First-principles data

Task: estimate the HISS result for a 2Ga+1Al-backed N dangling-bond trap near Si₃N₄ on polar-face Al₀.₂₅Ga₀.₇₅N (0.8 Å into the Al0.25Ga0.75N from interface 2, the N face, (000-1), of Al0.25Ga0.75N against Si3N4, total charge +1, reaction: N-H + H on an anion → bare N + H2) (remark: one path at one site in one model; an end point may not be fully relaxed; more than one step, with one saddle converged; a lower spin state wasn't relaxed; not checked against measurements).
Answer: transition-state energy relative to an isolated neutral dangling bond, gas-phase H₂ and a hole at the valence-band maximum of Al₀.₂₅Ga₀.₇₅N -0.53 eV